DFT results

We ran rev-vdW-DF2//r²SCAN+rVV10 on the reaction HfCp(NMe2)3 → Hf(C5H5)(NMe2)2* + NMe2* (opening one of the surface's Si-O bonds; HfCp(NMe2)3 = (cyclopentadienyl)tris(dimethylamido)hafnium) on a-SiO2 surface covered with fluorine at 4.1 atoms/nm² (1.45 nm² cell) (remark: r2SCAN+rVV10 missed its lab check on barriers; one patch of a glass that a learned potential made; the slab has a lower form) and found that its activation barrier from the adsorbed state is -0.01 eV and its transition-state energy relative to the separated reactants is -0.69 eV. When the reaction Si-H* + GeCl4 → Si-GeCl3* + HCl on Si(100)-(2×1) with H-Si-Si-H surface dimers (one H per dimer atom) (1.18 nm² cell) is calculated with optB88-vdW//r²SCAN+rVV10 (remark: r2SCAN+rVV10 missed its lab check on barriers; other bonds change too), the activation barrier from the adsorbed state is 1.49 eV and the transition-state energy relative to the separated reactants is 1.04 eV.